Q: What does r²SCAN+rVV10 give for the reaction Si(nPr)(OMe)3 → C6H15O3Si* + H* (by C-H scission; Si(nPr)(OMe)3 = trimethoxy(propyl)silane) on bare TiSi2 (C54) (001) (in-plane cell area 1.57 nm²) (remark: the slab has a lower form)?
A: The ZPE correction to the transition-state energy, relative to the separated reactants is -0.22 eV.

Task: estimate the r²SCAN+rVV10 result for the reaction O-H* + Mn(EtCp)2 → O-Mn(EtCp)* + EtCpH (Mn(EtCp)2 = bis(ethylcyclopentadienyl)manganese) on amorphous SiO2 with 4.1 OH per 100 Å² of surface (in-plane cell area 1.45 nm²) (remark: one patch of a glass that a learned potential made; the slab has a lower form).
Answer: ZPE correction to the transition-state energy, relative to the separated reactants -0.10 eV